We ran r2SCAN on Ru_i in a-C:H with 36 at.% H (charge 0, mean over cells' lowest sites) (remark: the glass is a bond-switching model) and found that its Bader charge of Ru is 0.60 e and its net spin moment is 0 μB. When the transfer of the cyclo[C(CHCH3)CHCHCHCH] ligand from Rh(cyclo[C(CHCH3)CHCHCHCH])(chd)* to the Rh(211) surface, leaving Rh(chd)* (chd: 1,3-cyclohexadiene) is calculated with harmonic transition-state theory on r2SCAN+rVV10//rev-vdW-DF2 (remark: the same calculation in rev-vdW-DF2 missed its lab check on barriers; the slab's lower magnetic state isn't used), the log10 of the forward rate constant in s⁻¹ (200 °C) is 9.4, the log10 of the forward rate constant in s⁻¹ (300 °C) is 9.9, the log10 of the forward rate constant in s⁻¹ (400 °C) is 10.3 and the log10 of the backward rate constant in s⁻¹ (300 °C, per site at unit coverages) is 3.7. When the Ba–Pt pair (neutral atoms, isolated) (lowest electronic state found, relative to the separate atoms) is calculated with scalar-relativistic MP2 (remark: not checked against measurements; lacks spin-orbit coupling, which matters here), the interaction energy (1.2 Å apart) is 133.1 eV, the interaction energy (1.3 Å apart) is 82.83 eV, the interaction energy (1.4 Å apart) is 50.92 eV, the interaction energy (1.5 Å apart) is 30.39 eV, the interaction energy (1.6 Å apart) is 17.08 eV and the interaction energy (1.8 Å apart) is 2.892 eV. When a free-standing 1.84 nm diameter [100] nanowire of rhodium aluminide (RhAl) in Pm-3m (60 atoms per repeat, as Al30Rh30, 300 K, current along the wire) is calculated with PBEsol on rescaled r2SCAN geometries (remark: not checked against measurements), the ballistic conductance is 14.9 G₀, the ballistic conductance per cross-sectional area is 0.435 ×10¹⁵ S/m², the ratio to the bulk's ballistic conductance per area is 0.903 and the ratio to the bulk's conductivity (at the same constant relaxation time) is 0.812.